Calculated properties

BiSb5Se9, sheet, +1.6% uniaxial strain in its plane, at right angles to a shortest lattice vector by WC => electron band mass 0.11 mₑ